First-principles data

Formula; Symmetry; Case; Theory; Near-Fermi-level density of states (DOS, window half-width ≈ 0.2 eV) [states/eV per atom]
platinum digermanide; Pnnm; (0 0 1)-oriented surface, 4.4 Å thick film; GGA-PBEsol; 0.476
MoAl5; P6322; (10-10)-oriented surface, 12.7 Å thick film; r²SCAN; 0.309